| Formula | Case | Method | Remark | Result |
|---|---|---|---|---|
| adsorbate-free Co(0001) | I atom (bonded to 3 Co of the surface) of reacted HI (split into I (on Co) and H (on Co)), areal coverage of 1.19 per square nanometer | RPBE ΔSCF on r2SCAN+rVV10 geometries | not checked against measurements; other products may be lower | core-level I 3d5/2 binding-energy shift (relative to I bonded to H in gaseous HI, after adding the adsorbate-free surface's work function) -3.12 eV |
| clean (-111) face of ZrO2 in the monoclinic phase | I atom (bonded to Hf) of intact adsorbed HfI4, areal coverage of 0.75 per square nanometer | HSE06 ΔSCF on r2SCAN+rVV10 geometries | not checked against measurements | core-level I 3d5/2 binding-energy shift (relative to I bonded to Hf in gaseous HfI4) -2.41 eV |